| Compound | Space group | Case | Theory | Result |
|---|---|---|---|---|
| Cd$_3$BeSe$_4$ | I-42m | carriers: holes, per-atom: 0.05 | DFT (r2SCAN) | SC transition temperature (r2SCAN, hole-doped, 0.05 h⁺/atom) 0.0 K; r2SCAN superconducting transition temperature from anisotropic theory with 0.05 holes per atom 0.0 K; r2SCAN λ$_{ep}$ at a hole doping of 0.05 h⁺/atom 0.224; logarithmic average frequency of the Eliashberg function α²F(ω) from r2SCAN with 0.05 doped holes per atom 12.1 meV |
| Bi$_6$TiO$_8$(PO$_4$)$_2$ | C2 | - | HSE06 with spin-orbit coupling | HSE06+SOC band gap 3.73 eV |